Relaxed structures from a DFT study of Ga on Si's site near the interface of SiO2 on the polar faces of GaN

They can include metastable forms and reference structures, such as a clean host or a free molecule. Learned potentials proposed many of the starting structures, and made any amorphous part.

A periodic cell (Ga80H6N75O73Si32, charge -1), relaxed in r2SCAN:
266
Lattice="11.4786 0 0 -0.4415 11.4701 0 0.483 -0.349 25.1699" pbc="T T T"
N 8.502 7.226 0.48
N 9.446 4.167 0.691
N 2.417 8.77 0.713
N 4.608 11.148 0.747
N 1.942 0.385 0.808
N 6.298 4.883 0.756
N 3.257 5.705 0.771
N 0.18 6.473 0.763
N 5.466 7.979 0.834
N 10.776 9.544 0.808
N 10.356 1.136 0.868
N 7.249 1.913 0.893
N 1.056 3.422 0.853
N 7.725 10.321 0.864
N 4.15 2.698 1.015
Ga 8.072 5.428 1.243
Ga 10.309 7.721 1.254
Ga 4.129 9.322 1.309
Ga 1.127 10.005 1.326
Ga 6.785 0.115 1.431
Ga 3.722 0.87 1.438
Ga 0.622 1.634 1.448
Ga 9.04 2.411 1.405
Ga 11.184 4.724 1.358
Ga 5.035 6.191 1.416
Ga 1.937 7.057 1.367
Ga 7.22 8.511 1.378
Ga 5.928 3.182 1.514
Ga 2.801 3.972 1.47
Ga 9.489 10.841 1.462
N 11.187 4.704 3.33
N 8.103 5.485 3.254
N 10.29 7.761 3.259
N 7.24 8.52 3.333
N 4.153 9.313 3.335
N 1.05 10.058 3.321
N 6.796 0.115 3.388
N 3.699 0.88 3.402
N 0.619 1.653 3.393
N 8.995 2.42 3.372
N 5.91 3.177 3.445
N 2.801 3.957 3.405
N 5.019 6.229 3.369
N 1.933 7.009 3.352
N 9.452 10.823 3.403
Ga 0.152 6.501 3.929
Ga 1.928 0.354 3.991
Ga 10.327 1.148 4.004
Ga 7.236 1.896 4.015
Ga 4.124 2.671 4.024
Ga 1.029 3.445 3.996
Ga 9.415 4.223 3.952
Ga 6.36 4.981 3.989
Ga 3.252 5.745 3.995
Ga 8.553 7.243 3.954
Ga 5.456 8.029 3.961
Ga 2.388 8.804 3.953
Ga 10.779 9.527 3.954
Ga 7.678 10.302 3.989
Ga 4.584 11.071 4.005
N 1.022 3.444 5.939
N 9.401 4.23 5.917
N 6.341 4.988 5.947
N 3.261 5.745 5.943
N 0.149 6.506 5.91
N 8.538 7.259 5.925
N 5.461 8.031 5.942
N 2.377 8.818 5.934
N 10.771 9.544 5.92
N 1.916 0.372 5.95
N 10.315 1.149 5.967
N 7.209 1.908 5.96
N 4.11 2.686 5.981
N 7.668 10.312 5.951
N 4.578 11.086 5.972
Ga 8.974 2.441 6.541
Ga 11.174 4.716 6.54
Ga 1.933 7.026 6.521
Ga 6.79 0.121 6.582
Ga 3.676 0.885 6.569
Ga 0.616 1.661 6.578
Ga 5.891 3.207 6.568
Ga 2.773 3.979 6.571
Ga 8.087 5.492 6.603
Ga 5.018 6.254 6.593
Ga 10.298 7.778 6.554
Ga 7.221 8.533 6.586
Ga 4.141 9.297 6.588
Ga 1.04 10.067 6.589
Ga 9.445 10.81 6.555
N 6.79 0.131 8.545
N 3.66 0.894 8.526
N 0.623 1.662 8.543
N 8.947 2.447 8.477
N 5.867 3.222 8.521
N 2.733 4.002 8.516
N 11.16 4.705 8.493
N 1.949 7.036 8.457
N 10.284 7.789 8.512
N 9.457 10.807 8.511
N 8.056 5.497 8.576
N 5.013 6.261 8.562
N 7.222 8.548 8.558
N 4.15 9.305 8.573
N 1.035 10.083 8.576
Ga 10.287 1.166 9.032
Ga 0.18 6.512 9.016
Ga 7.188 1.942 9.137
Ga 4.068 2.721 9.066
Ga 9.395 4.212 9.146
Ga 4.566 11.124 9.127
Ga 1.924 0.389 9.235
Ga 0.994 3.454 9.2
Ga 3.235 5.764 9.192
Ga 8.534 7.274 9.211
Ga 5.483 8.018 9.22
Ga 2.356 8.786 9.155
Ga 10.764 9.536 9.218
Ga 7.698 10.333 9.178
Ga 6.285 4.978 9.255
N 10.246 1.184 10.914
N 3.996 2.761 10.949
N 0.238 6.52 10.886
N 7.139 1.958 11.086
N 9.369 4.206 11.093
N 3.24 5.766 11.118
N 2.389 8.798 11.112
N 7.755 10.366 11.13
N 4.545 11.154 11.112
N 0.911 3.434 11.232
N 8.523 7.268 11.19
N 5.499 8.05 11.245
N 1.938 0.407 11.303
N 6.223 4.961 11.278
N 10.798 9.487 11.257
Ga 4.145 9.344 11.489
Ga 11.116 4.848 11.627
Ga 6.811 0.16 11.694
Ga 3.759 1.048 11.735
Ga 0.448 1.579 11.712
Ga 8.93 2.415 11.681
Ga 5.73 3.123 11.722
Ga 10.361 7.6 11.683
Ga 9.548 10.906 11.699
Ga 2.734 4 11.801
Ga 8.026 5.452 11.783
Ga 1.908 6.998 11.803
Ga 7.284 8.616 11.893
Ga 1.1 10.031 11.915
Ga 4.918 6.277 11.986
O 10.626 6.069 13.076
O 10.936 0.318 13.219
O 4.892 2.073 13.197
H 2.754 3.944 13.326
H 1.695 6.924 13.311
O 6.628 -0.179 13.429
O 8.915 1.99 13.445
O 8.17 5.334 13.579
O 7.411 8.931 13.69
O 1.396 9.739 13.667
O 4.75 6.446 13.812
Si 9.796 0.927 14.273
Si 9.594 5.606 14.258
Si 7.051 10.348 14.399
Si 4.953 2.466 14.792
O 8.458 11.13 14.77
O 6.019 3.706 14.865
O 10.137 4.264 14.948
Si 2.331 9.535 14.945
O 3.513 10.67 14.868
O 3.083 8.104 14.993
Si 3.876 6.703 15.15
O 3.496 2.914 15.33
O 2.786 5.488 15.327
O 9.599 6.841 15.306
O 10.54 1.691 15.491
O 5.459 1.225 15.677
O 0.963 3.488 15.668
O 6.044 10.225 15.68
Si 10.871 3.219 15.932
Si 2.471 4.019 15.927
Si 4.702 11.115 15.893
O 7.298 5.921 16.027
Si 6.732 4.386 16.158
O 1.477 9.714 16.293
Si 8.466 7.002 16.437
O 4.717 6.803 16.575
O 8.137 8.582 16.624
O 7.886 3.385 16.675
O 10.396 10.02 16.753
O 5.584 4.47 17.306
Si 0.359 9.646 17.433
Si 8.943 9.753 17.428
O 4.142 10.91 17.386
O 10.327 3.405 17.465
O 2.596 4.091 17.512
O 7.986 11.042 17.62
Si 5.19 5.942 17.89
O 9.026 6.539 17.881
Si 8.789 3.269 18.027
O 0.249 8.128 18.036
O 0.752 10.758 18.561
O 6.517 6.443 18.731
O 8.533 1.877 18.78
Si 4.772 -0.034 18.903
Si 7.909 0.398 18.931
Si 2.624 4.884 18.905
O 3.969 5.802 18.936
O 9.334 9.326 18.95
O 6.318 0.413 19.053
O 3.897 1.313 19.147
O 8.318 4.41 19.085
O 1.315 5.832 19.07
Si 8.066 6.014 19.079
Si 0.831 7.359 19.35
O 2.149 8.205 19.694
O 3.909 10.199 19.855
O 2.693 3.699 19.982
Si 1.106 -0.164 20.101
O 1.617 1.357 20.313
Si 3.048 2.146 20.265
Si 9.328 10.196 20.328
O 8.03 11.151 20.277
O 8.555 6.654 20.471
O 11.164 7.295 20.53
O 10.592 11.177 20.533
Si 2.781 9.341 20.663
O 1.575 10.366 21.035
Si 9.723 7.462 21.261
O 9.318 9.024 21.424
O 3.969 2.249 21.584
O 3.293 8.558 21.933
O 5.299 0.11 22.376
Si 4.813 1.58 22.787
O 9.685 6.934 22.816
O 6.024 2.374 23.519
O 4.966 4.665 23.516
O 1.159 0.649 23.575
O 10.094 2.239 23.568
O 8.446 4.268 23.599
O 11.055 4.772 23.555
O 7.056 6.351 23.572
O 1.465 7.672 23.573
Si 2.961 8.456 23.57
O 2.279 4.808 23.697
O 3.921 6.928 23.78
O 7.926 8.587 23.811
O 4.794 9.047 23.795
O 2.466 10.069 23.801
O 9.743 10.562 23.788
O 7.146 11.107 23.834
O 3.662 1.219 23.944
Ga 6.651 4.135 23.939
Si 8.502 7.043 23.919
Ga 5.358 10.76 23.906
Si 9.913 3.763 24.025
Ga 0.877 5.985 23.952
Ga 10.918 0.738 24.069
Si 3.699 5.343 24.148
Ga 5.722 7.52 24.076
Si 2.508 0.089 24.197
Si 8.293 10.109 24.262
H 7.663 1.535 25.039
H 1.601 3.108 24.999
H 11.246 9.263 24.955
H 4.672 2.344 25.166

A periodic cell (Ga80H6N75O73Si32, net moment 1 μB), relaxed in r2SCAN:
266
Lattice="11.4786 0 0 -0.4415 11.4701 0 0.483 -0.349 25.1699" pbc="T T T"
N 8.582 7.222 0.512
N 4.633 11.082 0.621
N 9.423 4.142 0.681
N 6.278 4.938 0.738
N 0.172 6.47 0.734
N 5.483 7.987 0.737
N 1.948 0.371 0.828
N 1.063 3.433 0.829
N 3.229 5.76 0.795
N 10.384 1.131 0.886
N 7.246 1.921 0.874
N 10.79 9.543 0.865
N 7.762 10.322 0.874
N 4.163 2.705 0.978
Ga 8.076 5.428 1.249
N 2.398 8.787 1.187
Ga 11.161 4.71 1.35
Ga 10.326 7.723 1.319
Ga 4.228 9.329 1.339
Ga 6.791 0.107 1.373
Ga 3.775 0.853 1.366
Ga 9.042 2.391 1.419
Ga 2.815 3.976 1.445
Ga 5.034 6.238 1.422
Ga 7.242 8.51 1.352
Ga 0.639 1.653 1.468
Ga 5.94 3.211 1.483
Ga 1.871 6.978 1.498
Ga 1.054 10.087 1.47
Ga 9.498 10.849 1.511
N 8.107 5.484 3.249
N 6.795 0.116 3.347
N 11.186 4.705 3.319
N 10.304 7.76 3.298
N 7.243 8.517 3.314
N 4.174 9.31 3.346
N 3.718 0.876 3.352
N 0.633 1.661 3.401
N 9.003 2.413 3.375
N 5.92 3.188 3.415
N 2.809 3.961 3.381
N 5.019 6.243 3.366
N 1.916 6.991 3.431
N 1.043 10.075 3.41
N 9.458 10.825 3.436
Ga 1.956 0.385 4.019
Ga 10.338 1.153 4.028
Ga 7.235 1.893 4.003
Ga 4.137 2.668 4.001
Ga 1.038 3.456 4.002
Ga 9.414 4.217 3.96
Ga 6.362 4.984 3.99
Ga 3.268 5.731 4.024
Ga 0.131 6.484 3.994
Ga 8.55 7.243 3.966
Ga 5.475 8.027 3.99
Ga 2.4 8.805 3.994
Ga 10.766 9.527 4.018
Ga 7.67 10.306 3.987
Ga 4.597 11.084 4.006
N 7.211 1.907 5.947
N 1.028 3.449 5.94
N 9.405 4.23 5.919
N 6.345 4.989 5.942
N 0.146 6.5 5.947
N 8.539 7.26 5.931
N 7.668 10.313 5.947
N 1.928 0.38 5.964
N 10.323 1.153 5.979
N 4.116 2.685 5.96
N 3.27 5.741 5.957
N 5.468 8.031 5.953
N 2.385 8.817 5.955
N 10.772 9.542 5.959
N 4.582 11.088 5.966
Ga 8.973 2.44 6.549
Ga 1.939 7.022 6.544
Ga 6.794 0.124 6.589
Ga 3.688 0.891 6.583
Ga 0.623 1.666 6.596
Ga 5.895 3.206 6.568
Ga 2.781 3.973 6.584
Ga 11.175 4.707 6.567
Ga 8.089 5.491 6.614
Ga 5.027 6.253 6.612
Ga 10.294 7.775 6.587
Ga 7.227 8.537 6.604
Ga 4.151 9.301 6.606
Ga 1.048 10.073 6.612
Ga 9.441 10.815 6.575
N 6.793 0.131 8.546
N 3.667 0.896 8.531
N 8.948 2.446 8.481
N 5.87 3.221 8.518
N 2.738 3.999 8.523
N 11.164 4.701 8.51
N 1.954 7.032 8.471
N 10.286 7.786 8.533
N 9.458 10.809 8.523
N 0.628 1.663 8.553
N 8.059 5.496 8.581
N 5.018 6.261 8.571
N 7.227 8.549 8.567
N 4.157 9.306 8.578
N 1.041 10.084 8.588
Ga 10.29 1.168 9.046
Ga 0.185 6.509 9.036
Ga 7.19 1.941 9.145
Ga 4.075 2.721 9.079
Ga 4.571 11.125 9.14
Ga 1.931 0.391 9.25
Ga 1 3.452 9.22
Ga 9.396 4.209 9.162
Ga 3.241 5.761 9.206
Ga 8.535 7.272 9.229
Ga 5.487 8.018 9.236
Ga 2.363 8.785 9.167
Ga 10.766 9.537 9.233
Ga 7.7 10.334 9.194
Ga 6.289 4.976 9.268
N 10.25 1.184 10.925
N 0.243 6.518 10.903
N 3.999 2.76 10.958
N 7.141 1.956 11.091
N 9.372 4.204 11.104
N 3.246 5.764 11.128
N 2.397 8.793 11.115
N 7.757 10.365 11.14
N 4.548 11.153 11.116
N 0.916 3.433 11.246
N 8.526 7.265 11.202
N 1.942 0.407 11.311
N 6.226 4.959 11.285
N 5.502 8.049 11.254
N 10.799 9.486 11.261
Ga 4.15 9.345 11.504
Ga 11.119 4.847 11.645
Ga 6.812 0.16 11.705
Ga 3.765 1.048 11.749
Ga 0.451 1.577 11.725
Ga 8.933 2.413 11.693
Ga 5.735 3.121 11.731
Ga 10.365 7.597 11.7
Ga 9.55 10.904 11.713
Ga 2.74 4 11.815
Ga 8.029 5.45 11.796
Ga 1.915 6.997 11.817
Ga 7.287 8.613 11.904
Ga 1.103 10.027 11.909
Ga 4.921 6.276 12.001
O 10.625 6.067 13.09
O 10.926 0.304 13.232
O 4.902 2.059 13.199
H 2.764 3.945 13.338
H 1.712 6.916 13.326
O 6.166 11.268 13.433
O 8.906 1.979 13.453
O 8.169 5.329 13.589
O 1.408 9.704 13.65
O 7.415 8.922 13.699
O 4.751 6.456 13.824
Si 9.786 0.918 14.285
Si 9.592 5.6 14.271
Si 7.038 10.334 14.406
Si 4.956 2.448 14.795
O 8.436 11.129 14.782
O 6.022 3.685 14.882
Si 2.326 9.52 14.941
O 3.503 10.659 14.87
O 10.134 4.254 14.956
O 3.079 8.092 15.043
Si 3.885 6.694 15.172
O 3.493 2.891 15.319
O 2.8 5.474 15.342
O 9.594 6.833 15.32
O 10.539 1.682 15.496
O 5.457 1.208 15.682
O 0.965 3.484 15.671
O 6.027 10.202 15.684
Si 10.873 3.21 15.936
Si 2.478 3.999 15.923
Si 4.693 11.1 15.894
O 7.307 5.878 16.049
Si 6.739 4.346 16.181
O 1.433 9.734 16.258
Si 8.458 6.975 16.452
O 4.736 6.778 16.594
O 8.086 8.546 16.631
O 7.888 3.337 16.696
O 10.323 10.005 16.702
O 5.594 4.439 17.333
Si 0.289 9.634 17.362
Si 8.886 9.733 17.41
O 4.128 10.91 17.393
O 10.338 3.393 17.472
O 2.623 4.052 17.511
O 7.927 11.018 17.619
Si 5.21 5.917 17.908
O 9.032 6.523 17.895
O 0.191 8.101 17.934
Si 8.805 3.238 18.039
O 0.66 10.734 18.509
O 8.573 1.842 18.798
O 6.532 6.41 18.765
Si 4.762 0.007 18.891
Si 7.886 0.39 18.933
Si 2.629 4.874 18.884
O 3.979 5.782 18.95
O 9.306 9.307 18.927
O 6.294 0.484 19.045
O 1.328 5.841 19.003
O 3.845 1.321 19.149
O 8.332 4.379 19.097
Si 8.088 5.983 19.097
Si 0.819 7.362 19.235
O 2.136 8.26 19.513
O 3.926 10.237 19.873
Si 1.012 -0.155 20.025
O 2.657 3.708 19.989
O 1.491 1.377 20.194
Si 2.935 2.134 20.232
Si 9.276 10.162 20.309
O 7.964 11.096 20.272
O 8.612 6.604 20.491
O 11.205 7.323 20.46
Si 2.72 9.375 20.513
O 10.525 11.165 20.515
O 1.538 10.398 20.95
Si 9.783 7.448 21.235
O 9.323 8.993 21.408
O 3.717 2.126 21.634
O 3.096 8.529 21.827
O 5.565 0.376 22.407
Si 4.723 1.672 22.803
O 9.848 6.922 22.799
O 5.393 8.953 23.157
O 0.984 7.676 23.336
Si 2.424 8.393 23.274
O 1.216 0.57 23.544
O 5.539 2.898 23.487
O 10.992 4.667 23.537
O 10.155 2.154 23.559
O 8.35 3.966 23.573
O 2.32 5.021 23.605
O 5.066 5.632 23.603
O 7.337 6.309 23.574
Ga 5.564 10.645 23.691
O 7.763 -0.303 23.848
O 8.121 8.587 23.834
O 9.895 10.491 23.838
Ga 6.614 4.41 23.916
Ga 0.719 5.939 23.907
Si 8.707 7.083 23.936
Ga 5.866 7.452 23.932
O 2.401 9.893 23.93
O 3.725 1.03 23.974
Si 9.849 3.651 24.014
Ga 10.988 0.692 24.088
Si 2.514 -0.004 24.232
Si 3.582 5.739 24.235
O 3.395 7.389 24.163
Si 8.415 10.109 24.276
H 7.725 1.555 25.018
H 1.585 3.085 24.975
H 11.241 9.28 25.014
H 4.721 2.424 25.129

A periodic cell (Ga80H6N75O73Si32, charge +1), relaxed in HSE06:
266
Lattice="11.4786 0 0 -0.4415 11.4701 0 0.483 -0.349 25.1699" pbc="T T T"
N 8.57 7.228 0.507
N 4.638 11.122 0.635
N 9.416 4.156 0.697
N 6.266 4.972 0.723
N 0.144 6.487 0.745
N 5.505 8.025 0.742
N 1.965 0.409 0.815
N 1.06 3.452 0.834
N 3.199 5.803 0.819
N 2.46 8.642 0.791
N 10.795 9.545 0.841
N 10.378 1.147 0.891
N 7.245 1.94 0.873
N 7.781 10.326 0.872
N 4.165 2.74 0.976
Ga 8.071 5.44 1.262
Ga 10.306 7.738 1.337
Ga 4.251 9.355 1.331
Ga 1.093 10.065 1.336
Ga 6.811 0.124 1.383
Ga 3.786 0.888 1.383
Ga 9.038 2.403 1.433
Ga 11.148 4.716 1.361
Ga 5.04 6.276 1.422
Ga 7.258 8.527 1.372
Ga 0.628 1.668 1.481
Ga 5.942 3.237 1.477
Ga 2.806 3.986 1.453
Ga 9.516 10.863 1.513
Ga 1.813 6.958 1.573
N 8.106 5.494 3.248
N 6.807 0.119 3.344
N 3.728 0.889 3.346
N 11.189 4.712 3.321
N 10.301 7.764 3.297
N 7.247 8.526 3.317
N 4.156 9.315 3.301
N 1.088 10.047 3.286
N 0.639 1.661 3.4
N 9.006 2.42 3.378
N 5.923 3.201 3.402
N 2.808 3.975 3.377
N 5.018 6.256 3.354
N 1.911 7.01 3.449
N 9.476 10.829 3.428
Ga 1.964 0.369 3.982
Ga 10.342 1.158 4.032
Ga 7.237 1.903 4.004
Ga 4.142 2.681 4.003
Ga 1.041 3.457 4.008
Ga 9.414 4.222 3.967
Ga 6.363 4.993 3.993
Ga 3.275 5.737 4.032
Ga 0.119 6.485 4.015
Ga 8.548 7.249 3.978
Ga 5.473 8.041 3.983
Ga 2.408 8.816 4.006
Ga 10.798 9.532 3.984
Ga 7.687 10.313 3.992
Ga 4.604 11.088 3.996
N 1.933 0.368 5.926
N 7.213 1.91 5.939
N 1.033 3.448 5.935
N 9.408 4.231 5.915
N 6.347 4.993 5.934
N 0.149 6.499 5.949
N 8.544 7.262 5.928
N 5.469 8.037 5.936
N 2.391 8.819 5.944
N 10.792 9.543 5.925
N 7.677 10.314 5.939
N 4.589 11.084 5.946
N 10.328 1.153 5.971
N 4.12 2.686 5.95
N 3.273 5.744 5.952
Ga 8.976 2.439 6.546
Ga 1.942 7.022 6.545
Ga 6.8 0.124 6.582
Ga 3.691 0.887 6.567
Ga 0.633 1.659 6.584
Ga 5.899 3.208 6.567
Ga 2.785 3.973 6.584
Ga 11.178 4.702 6.571
Ga 8.093 5.492 6.615
Ga 5.032 6.256 6.61
Ga 10.301 7.782 6.582
Ga 7.23 8.539 6.6
Ga 4.158 9.304 6.606
Ga 1.054 10.074 6.612
Ga 9.455 10.811 6.564
N 6.798 0.127 8.529
N 3.671 0.889 8.51
N 0.638 1.655 8.535
N 8.954 2.44 8.47
N 5.876 3.218 8.509
N 2.744 3.994 8.514
N 11.169 4.695 8.503
N 1.956 7.029 8.463
N 10.292 7.785 8.521
N 9.467 10.8 8.505
N 8.064 5.492 8.572
N 5.023 6.258 8.56
N 7.231 8.544 8.555
N 4.161 9.301 8.568
N 1.046 10.08 8.574
Ga 10.299 1.16 9.03
Ga 0.186 6.503 9.032
Ga 7.195 1.935 9.136
Ga 4.081 2.714 9.069
Ga 4.577 11.123 9.13
Ga 1.938 0.385 9.244
Ga 1.004 3.444 9.213
Ga 9.4 4.203 9.155
Ga 3.247 5.757 9.198
Ga 8.541 7.268 9.221
Ga 5.494 8.012 9.229
Ga 2.367 8.781 9.161
Ga 10.774 9.532 9.23
Ga 7.706 10.33 9.181
Ga 6.294 4.971 9.264
N 10.258 1.174 10.905
N 4.008 2.749 10.945
N 0.242 6.508 10.896
N 7.147 1.946 11.077
N 9.376 4.194 11.091
N 3.251 5.755 11.115
N 2.403 8.787 11.101
N 7.764 10.359 11.122
N 4.553 11.144 11.099
N 0.917 3.42 11.229
N 8.531 7.257 11.189
N 5.506 8.041 11.239
N 1.951 0.397 11.297
N 6.233 4.948 11.273
N 10.806 9.475 11.25
Ga 4.155 9.336 11.481
Ga 11.121 4.836 11.636
Ga 6.818 0.15 11.694
Ga 3.773 1.038 11.736
Ga 0.457 1.564 11.709
Ga 8.94 2.401 11.674
Ga 5.74 3.109 11.719
Ga 10.366 7.586 11.691
Ga 9.557 10.896 11.693
Ga 2.742 3.988 11.794
Ga 8.036 5.44 11.787
Ga 1.92 6.989 11.801
Ga 7.292 8.608 11.888
Ga 1.111 10.017 11.907
Ga 4.926 6.264 11.99
O 10.624 6.047 13.083
O 10.937 0.299 13.202
O 4.902 2.036 13.185
H 2.766 3.922 13.32
H 1.709 6.906 13.313
O 8.922 1.963 13.428
O 6.171 11.254 13.418
O 8.178 5.31 13.577
O 1.442 9.686 13.641
O 7.42 8.92 13.677
O 4.751 6.434 13.811
Si 9.798 0.903 14.26
Si 9.595 5.574 14.267
Si 7.049 10.328 14.388
Si 4.944 2.402 14.787
O 8.45 11.115 14.753
O 6.019 3.627 14.898
Si 2.329 9.469 14.947
O 3.51 10.598 14.916
O 10.131 4.232 14.962
O 3.074 8.041 15.047
Si 3.887 6.649 15.159
O 3.476 2.85 15.283
O 2.8 5.431 15.307
O 9.588 6.795 15.328
O 10.548 1.657 15.474
O 5.42 1.164 15.688
O 0.956 3.46 15.669
O 6.055 10.192 15.675
Si 10.868 3.18 15.931
Si 2.473 3.963 15.892
Si 4.705 11.052 15.915
O 7.319 5.805 16.063
Si 6.74 4.278 16.196
O 1.415 9.663 16.251
Si 8.458 6.911 16.464
O 4.737 6.71 16.584
O 7.88 3.265 16.714
O 8.082 8.478 16.662
O 10.322 9.932 16.741
O 5.601 4.381 17.348
Si 0.298 9.574 17.376
Si 8.884 9.657 17.441
O 4.186 10.832 17.429
O 10.33 3.332 17.47
O 2.645 4.022 17.475
O 7.937 10.946 17.662
Si 5.213 5.86 17.902
O 9.034 6.457 17.905
Si 8.805 3.171 18.047
O 0.232 8.06 17.99
O 0.693 10.677 18.512
O 8.573 1.78 18.818
O 6.533 6.351 18.769
Si 4.794 -0.089 18.931
Si 2.638 4.819 18.854
O 3.982 5.729 18.945
Si 7.906 0.324 18.97
O 1.33 5.768 18.997
O 9.309 9.228 18.955
O 6.316 0.39 19.122
O 8.335 4.314 19.106
Si 8.084 5.914 19.097
O 3.864 1.215 19.184
Si 0.837 7.28 19.268
O 2.169 8.136 19.612
O 2.647 3.634 19.935
O 3.951 10.137 19.925
Si 1.036 -0.223 20.024
O 1.515 1.302 20.218
Si 2.946 2.078 20.21
Si 9.301 10.091 20.325
O 8.004 11.04 20.309
O 8.608 6.536 20.497
O 11.217 7.223 20.491
O 10.558 11.081 20.527
Si 2.737 9.29 20.562
O 1.552 10.322 20.958
Si 9.784 7.371 21.23
O 9.352 8.918 21.425
O 3.734 2.156 21.609
O 3.039 8.487 21.956
O 5.665 0.562 22.503
Si 4.738 1.816 22.8
O 9.838 6.847 22.814
Si 2.205 8.589 23.305
O 5.28 9.069 23.255
O 5.474 3.119 23.446
O 0.827 7.806 23.411
O 2.308 5.379 23.531
O 7.29 6.351 23.549
O 1.185 0.862 23.619
O 9.992 2.146 23.605
O 8.408 4.141 23.587
O 11.093 4.582 23.577
O 4.944 5.978 23.634
Ga 5.58 10.759 23.73
O 8.123 8.583 23.823
O 2.207 10.096 23.839
O 9.922 10.499 23.848
O 7.801 -0.302 23.858
Ga 6.65 4.498 23.913
Ga 0.618 6.026 23.919
Si 8.696 7.062 23.937
Ga 5.937 7.6 23.937
O 3.729 1.159 23.962
Si 9.856 3.671 24.038
Ga 10.936 0.736 24.092
Si 2.473 0.197 24.231
Si 3.533 5.91 24.336
Si 8.441 10.106 24.281
O 3.129 7.76 24.571
H 7.753 1.56 25.02
H 1.55 3.072 24.982
H 11.191 9.271 24.994
H 4.697 2.458 25.132
